Simulation summary

Q: What does r2SCAN give for CaPtBi in #186?
A: The N(E_F) with SOC is 0.71 per eV per atom.

Q: What does r²SCAN+rVV10 give for Y5Rh2Te2 in #64?
A: The N(E_F) with SOC is 0.49 per eV per atom.

Task: estimate the r2SCAN result for Ca13Ir2 in #2.
Answer: N(E_F) with SOC 0.77 per eV per atom and cohesive energy with SOC 2.81 eV atom⁻¹

Q: What does r2SCAN give for CaPtSi in Pnma?
A: The N(E_F) with SOC is 0.43 per eV per atom and the cohesive energy with SOC is 4.96 eV atom⁻¹.

Q: What does r²SCAN+rVV10 give for BaPtBiAs in #63?
A: The N(E_F) with SOC is 0.37 per eV per atom.

Task: estimate the r²SCAN+rVV10 result for Y8P3Te3S in R-3m.
Answer: N(E_F) with SOC 0.39 per eV per atom

Q: What does r2SCAN give for Th2S3 in #62?
A: The N(E_F) with SOC is 0.43 per eV per atom.

Task: estimate the r2SCAN result for Sr2PtSi3 in P6/mmm.
Answer: N(E_F) with SOC 0.39 per eV per atom